Formula & Space group & System & Functional & Remark & Result \\
\hline
Ba2PbSnO6 & P4/mmm & -1.5% biaxial strain in the (001) plane & GGA-PBE & doubtful & density of states within about 0.2 eV of the Fermi level 0.068 states/eV per atom \\
CoVSe$_{4}$ & Cmmm & - & BLYP & - & density of states within about 0.2 eV of the Fermi level 1.139 states/eV per atom \\
AlB2-type ZrB$_{2}$ & P6/mmm & -3.6% equibiaxial strain in (0001) & GGA-PBE & - & density of states within about 0.2 eV of the Fermi level 0.093 states/eV per atom; energy relative to the unstrained cell 50.01 meV/atom; mean in-plane stress, positive in tension -22.53 GPa \\
B2 ScCu & Pm-3m & - & RPBE & - & density of states within about 0.2 eV of the Fermi level 0.723 states/eV per atom; mean Fermi velocity 4.651 10⁵ m/s \\